Simulation summary

Task: estimate the HSE result for nitrogen in an interstitial position complexed with hafnium-site niobium (N_i–Nb_Hf) in monoclinic HfO2 (charge -1, spin 1/2, about C1 symmetry, nucleus: O with 3 Hf at 2.14 to 2.24 Å and 1 Nb at 2.23 Å, 2.23 Å from the atom with the most spin) (remark: this charge is never the stable one).
Answer: principal ¹⁷O hyperfine value (smallest in size) 2.98 MHz, principal ¹⁷O hyperfine value (middle in size) 4.43 MHz, principal ¹⁷O hyperfine value (largest in size) -8.45 MHz and core-polarization part of the isotropic ¹⁷O hyperfine coupling 1.94 MHz

Task: estimate the HSE result for oxygen-site fluorine complexed with oxygen-site fluorine (F_O–F_O) in corundum (Al2O3) (charge +1, spin 1/2, about C2 symmetry, nucleus: O with 4 Al at 1.86 to 2.03 Å, 1.86 Å from the atom with the most spin, mean of 2 alike) (remark: this charge is never the stable one).
Answer: principal ¹⁷O hyperfine value (smallest in size) -59.9 MHz, principal ¹⁷O hyperfine value (middle in size) -60.1 MHz, principal ¹⁷O hyperfine value (largest in size) -72.6 MHz and core-polarization part of the isotropic ¹⁷O hyperfine coupling 2.07 MHz